We ran harmonic transition-state theory on rev-vdW-DF2 on the splitting of adsorbed C₂H₂ into adsorbed CHC and one hydrogen adatom on the Al-terminated (001) face of theta-phase CuAl₂ precovered with oxygen at an areal density of 13.7 atoms/nm² (slab cell with a surface area of 1.46 nm²) (remark: this method missed its lab check on clean surfaces' barriers; the layer has a lower arrangement that the search missed; the surface itself rearranges; counts from the reactant's rearranged layer; may include a further rebuilding of the surface) and found that its log10 of the reactive sticking probability at 300 °C, assuming no blocking by the layer is -8.4.
When an O atom (bonded to 1 In, 1 Ga and 1 Zn; 3.17 Å from the defect) at an O vacancy (charge 0; the missing O was bonded to 3 In and 1 Ga; nearest metals In at 1.6 Å, In at 2.2 Å, In at 2.5 Å, Ga at 2.6 Å and Zn at 3.4 Å) in low-density amorphous InGaZnO₄ (4.75 g/cm³) is calculated with LAK on r²SCAN geometries (remark: such values missed their lab check; a learned potential made the glass), the ¹⁷O quadrupolar coupling constant C_Q is 5.77 MHz.
We ran r²SCAN-D4/SMD//B3LYP-D4 on the aqueous cleavage of the Si-F bond of Si(OSiH3)2(OH)-F (a cluster model of fluorinated SiO2) by acid hydrolysis with H3O⁺ (3 additional explicit water molecules, 1 M etchant, associative mechanism) (remark: this method missed its lab check; probably too high, as the hydronium must stay beside the bond) and found that its effective activation Gibbs energy at 25 °C (maximum rise above the lowest preceding minimum, reactants included) is 86.6 kJ/mol and its log₁₀(k_TST/s⁻¹) per bond (25 °C, [etchant] = 1 M) is -2.4.
We ran LAK + Boltzmann transport with a constant mean free path on C16 Zr2Ni (I4/mcm) (r2SCAN structure) (remark: not checked against measurements) and found that its three-axis average of the transverse orbital MR at a field-mean free path product of 100 T nm is 3.1 %, its three-axis average of the transverse orbital MR at a field-mean free path product of 1000 T nm is 72 %, its longitudinal orbital MR (three-axis average, field × mean free path = 100 T nm) is 1.7 % and its longitudinal orbital MR (three-axis average, field × mean free path = 1000 T nm) is 31 %.
We ran harmonic transition-state theory on r²SCAN+rVV10//rev-vdW-DF2 on SiCH₃* + H* → CH₄* + Si* on the Ni-terminated δ-Ni₂Si(100) surface (b < a < c) (remark: the same calculation in rev-vdW-DF2 missed its lab check on barriers; the surface itself rearranges) and found that its log10 of the site-normalized backward rate constant in s⁻¹ at unit coverages, 300 °C is -3.7.
When the reaction Ru(tmm)(CO)3 → Ru(tmm)(CO)2* + CO (Ru(tmm)(CO)3 = tricarbonyl(trimethylenemethane)ruthenium) at a full inhibitor layer of aniline (bound by aniline + OH* → C6H6N* + H2O; 2.7 per nm²) on amorphous TiO₂ surface with an OH density of 4.1 nm⁻² (1.46 nm² surface unit cell, gas-phase pressure of 10 Pa) is calculated with transition-state theory on HSE06-D3(BJ)//r²SCAN+rVV10 (remark: not checked against measurements; from a constrained structure, not a true saddle; one patch of a glass that a learned potential made; with estimated vibrations), the log10(r_net / s⁻¹) per site at 150 °C, competing reactions neglected is -12.8, the log10(r_net / s⁻¹) per site at 250 °C, competing reactions neglected is -10.5 and the log10(r_net / s⁻¹) per site at 350 °C, competing reactions neglected is -8.9.
We ran HSE on isolated silicon adatom on an unsupported 2H-WS₂ monolayer (remark: the carrier is lower when delocalised; such values missed their lab check) and found that its (0/−) level relative to the valence band maximum is 2.73 eV, its (0/−) level's depth below the conduction band minimum is -0.37 eV and its (0/-1) charge transition level relative to the vacuum level is -3.38 eV.
We ran ωB97M-V//ωB97X-D3(BJ) on gaseous MoO(OH) (name: hydroxooxomolybdenum) (remark: the doublet is spin-contaminated, so the true gap may differ much) and found that its electronic energy of the doublet relative to the quartet is 0.49 eV.
We ran r²SCAN-D4/SMD//B3LYP-D4 on the splitting of the Ge–H bond in GeH(GeH₃)F–H (a cluster mimicking Ge) on reaction with HF under aqueous conditions (3 additional explicit water molecules, 1 M etchant, associative mechanism) (remark: this method missed its lab check) and found that its ΔGRC relative to isolated reactants (T = 25 °C) is 24.0 kJ/mol, its Gibbs energy of the addition intermediate at 25 °C measured from the isolated reactants is 37.3 kJ/mol, its Gibbs free energy of TS2 (Ge–H bond cleavage with H transfer) relative to the separated reactants at 25 °C is 105.3 kJ/mol and its Gibbs free energy of the product complex relative to the separated reactants at 25 °C is -3.4 kJ/mol.
We ran optB88-vdW//rev-vdW-DF2 on SiH₂F₂* on Ir(211) (remark: the same calculation in rev-vdW-DF2 missed its lab check; some starts fell apart, so it may be short-lived) and found that its binding energy to the surface (negative if bound) is -0.38 eV and its formation energy relative to HF(g), SiH₄(g) and H₂(g) is -2.97 eV.
When lone rhenium adatom on suspended monolayer graphene with a subnanometre one-ring pore (six C atoms removed) whose 6 edge atoms are each capped by one fluorine atom is calculated with r²SCAN+rVV10 (remark: this method missed its lab check), the energy at the through-sheet saddle point with respect to bulk rhenium is 8.26 eV and the energy of the penetration transition state referenced to the adatom on the pristine sheet is 0.46 eV.
When Al substituting for N in tetragonal W₂N (#141) is calculated with r²SCAN, the Al Bader charge is 1.57 e, the μ(Al) is 0.0 μB, the relaxation volume ΔV_rel is 15.4 Å3, the shortest aluminum-tungsten distance is 2.30 Å and the shortest aluminum-nitrogen distance is 2.80 Å.
When the reaction CH3* + H* → CH4(g) (recombinative desorption) at two neighbouring atoms of a step's edge (Si-CH3 and Ge-H) on otherwise H-passivated Si(001)-2×1 surface with non-rebonded SB steps (in-plane supercell area 4.73 nm²) is calculated with RPBE//r²SCAN+rVV10 (remark: r2SCAN+rVV10 missed its lab check on barriers; a spin crossing wasn't calculated; a state with two lone dangling bonds may have a lower, spin-polarized form; its electronic state is in doubt), the activation energy of the reverse reaction starting from the adsorbed products is 1.35 eV.
When the gas-phase dissociative electron attachment e⁻ + ZrCl4(OMe2) → ZrCl4⁻ + Me2O is calculated with ωB97M-V//ωB97X-D3(BJ) (remark: not checked against measurements), the thermochemical threshold Eth(0 K) is -0.93 eV.
We ran r²SCAN+rVV10 on the reaction CH3* + H* → CH4(g) (recombinative desorption) at two bonded surface atoms (Ga-CH3 and As-H) on otherwise clean GaAs(111)A-2×2 (in-plane supercell area 1.66 nm²) (remark: not checked against measurements) and found that its energy change of reaction, final state = separated products is -0.43 eV, its energy change of reaction up to the adsorbed products is -0.57 eV and its energy needed to release the adsorbed product into the gas phase is 0.13 eV.
When interstitial H at the coincidence interface of tetragonal MoSi2(110) with Ru(0001) (areal solute density 1/1.24 nm⁻², commensurate 7:19 surface cells, θ = 4.2°, ε(Ru) = 1.6%, 1.3%) is calculated with RPBE (remark: not checked against measurements; an idealized interface, with no sites tried inside the Ru), the lowest segregation energy relative to an interstitial site in bulk MoSi₂ (negative = favored) is -0.95 eV.
When bis(ethylcyclopentadienyl)ruthenium adsorbed on a full inhibitor layer of butylphosphonic acid (bound by BuPO3H2 → PC4H10O3* + ½ H2; 5.7 per nm²) on clean Ru(0001) surface (in-plane cell area 1.57 nm²) is calculated with transition-state theory on rev-vdW-DF2//r²SCAN+rVV10 (remark: not checked against measurements; the reference layer relaxed to a lower form; with estimated vibrations), the Arrhenius parameter Ea of molecular desorption at 250 °C is 0.60 eV, the log10 of the first-order rate constant for molecular desorption in s⁻¹ at 150 °C is 11.1 and the log10 of the first-order rate constant for molecular desorption in s⁻¹ at 250 °C is 12.5.
When a 180° ferroelectric domain wall lying in the (10-10) plane of wurtzite Ga₀.₇₅₀La₀.₂₅₀N (IDB*-type inversion domain wall (zigzag), one random occupation of a 216-site cell) is calculated with r²SCAN+rVV10 (remark: not checked against measurements; the walls aren't all flat), the EDW is 104 mJ/m² and the average barrier to domain-wall displacement by one step with the wall constrained to stay planar is 412 mJ/m².
When the product complex of the gas-phase ligand exchange MoO2(acac)2 + Si2H6 → MoH(O)2(acac) + CH3C(O)CHC(CH3)OSiH2SiH3 (singlet; acac: acetylacetonate) is calculated with PBE0-D3(BJ)//ωB97X-D3(BJ) (remark: not checked against measurements), the enthalpy at 298 K with respect to the infinitely separated reactants is 29.5 kJ/mol.
When the reaction O-H* + benzaldehyde → O-(benzaldehyde·H)* on amorphous Al2O3 with 7.2 OH per nm² (1.11 nm² cell, gas at 10 Pa) is calculated with transition-state theory on optB88-vdW//r²SCAN+rVV10 (remark: r2SCAN+rVV10 missed its lab check on sticking probabilities; a higher saddle may lie on the way; no saddle was found; one patch of a glass that a learned potential made; other bonds change too; the path is probably at a poor site; the product can fall back, so it assumes a further step that takes 1 s; the slab has a lower form), the log10(r_net / s⁻¹) per site at 150 °C, competing reactions neglected is -6.6, the log10(r_net / s⁻¹) per site at 250 °C, competing reactions neglected is -7.8, the log10(r_net / s⁻¹) per site at 350 °C, competing reactions neglected is -9.0 and the log10(r_net / s⁻¹) per site at 450 °C, competing reactions neglected is -9.9.
We ran LDA on r²SCAN+rVV10 geometries on a substrate-free ZrO₂ film 6 cation layers thick, cut parallel to the (112) plane of the tetragonal P42/nmc crystal (3.6 x 3.6 x 5.2 Å reference cell for hkl, uncovered surfaces, symmetry kept fixed) (remark: not checked against measurements) and found that its E_rel of the parent crystal (reference: bulk monoclinic P21/c) is 54.7 meV per cation.
When HI adsorbed on the α-cristobalite SiO₂ (101) surface (4.9 single silanols nm⁻²) (0.61 intact molecules per nm²) is calculated with r²SCAN+rVV10, the E_def(surface) is 0.15 eV, the E_def(adsorbate) is 0.02 eV, the adsorbate-surface interaction energy relative to the deformed fragments is -0.52 eV, the nonlocal dispersion contribution to the adsorption energy is -0.12 eV, the adsorption ΔZPE is 0.04 eV and the maximum harmonic frequency of the adsorbate is 1862 cm-1.
We ran ωB97M-V//ωB97X-D3(BJ) on GaOBr⁻(g) → GaO(g) + Br⁻(g) (remark: not checked against measurements) and found that its ΔE_diss(0 K) is 1.64 eV.
We ran rev-vdW-DF2 on the reaction SiCl3OCH(CH2N(CH3)2)(CH3)* → dmap* + SiCl3* on Ni/Si-terminated NiSi(111) (dmap: 1-dimethylamino-2-propoxide) (remark: this method missed its lab check; it probably has a faster way to split; only an estimate, as no saddle converged) and found that its transition-state energy relative to the adsorbed reactant is 1.10 eV and its transition-state energy referenced to the vapor-phase reactant is -0.39 eV.